Hf3Zr2N5 (Immm), C substituting for N (site 3 of 3), 10% C by PBEsol => density of states within about 0.4 eV of the Fermi level 0.293 states/eV per atom
rock-salt TiN (Fm-3m), Mo substituting for Ti, 1 in 16 by LDA => density of states within about 0.4 eV of the Fermi level 0.397 states/eV per atom
vanadium diselenide (P-3m1, trigonal), neutral vanadium monovacancy, biaxial ε∥ = +1.5% on (0001), 24 atoms/cell by LDA => density of states within about 0.4 eV of the Fermi level 0.678 states/eV per atom, spin polarisation near the Fermi level 2.53 %, net spin moment of the cell 1.402 μB, largest spin moment on one atom 0.426 μB
Mn3In (P-6m2) by PBEsol (remark: doubtful) => density of states within about 0.4 eV of the Fermi level 1.237 states/eV per atom, spin polarisation near the Fermi level 0.06 %, largest spin moment on one atom 2.426 μB
YCo2B2 (I4/mmm, tetragonal), iron substituting for cobalt, site fraction 1/10 by r2SCAN => density of states within about 0.4 eV of the Fermi level 0.366 states/eV per atom
Sn2Pb3Ge5 (R3m, rhombohedral), bismuth substituting for tin (site 1 of 2), dopant: Bi, 12.5% by r2SCAN => density of states within about 0.4 eV of the Fermi level 0.130 states/eV per atom
Hf3ZrMoWN6 (R3, rhombohedral) by r2SCAN => density of states within about 0.4 eV of the Fermi level 0.388 states/eV per atom
Cu2Al3 (P-3m1, trigonal), zinc substituting for aluminum (11-fold site), doped at 1 in 27, biaxially strained by +1.6% in the (0001) plane by r2SCAN => density of states within about 0.4 eV of the Fermi level 0.248 states/eV per atom
Au5Sn (R32), As substituting for Sn, 1 in 4 by PBE+D3(BJ) (remark: doubtful) => density of states within about 0.4 eV of the Fermi level 0.276 states/eV per atom
Ga3Al3N3As2P (P31m) by r2SCAN => density of states within about 0.4 eV of the Fermi level 0.092 states/eV per atom
CaCu5-type YCo5 by PBEsol (remark: doubtful) => density of states within about 0.4 eV of the Fermi level 1.373 states/eV per atom
hexagonal tantalum diboride, neutral nitrogen interstitial, biaxial ε∥ = +0.75% on (0001), 24 atoms/cell by r2SCAN => density of states within about 0.4 eV of the Fermi level 0.279 states/eV per atom
TaTi3 (Fm-3m) by PBE => density of states within about 0.4 eV of the Fermi level 1.911 states/eV per atom, spin polarisation near the Fermi level 4.57 %, largest spin moment on one atom 0.539 μB
AlNb2 (P63/mmc), neutral Al-on-Nb antisite (14-fold site), 36-atom cell by PBEsol => density of states within about 0.4 eV of the Fermi level 0.683 states/eV per atom
SnGe2 (P3m1), neutral Sn vacancy (site 1 of 2), 24-atom cell by r2SCAN => density of states within about 0.4 eV of the Fermi level 0.234 states/eV per atom
AgSn2 (Fm-3m, cubic), neutral interstitial tin, periodic cell with 24 atoms by PBEsol => density of states within about 0.4 eV of the Fermi level 0.433 states/eV per atom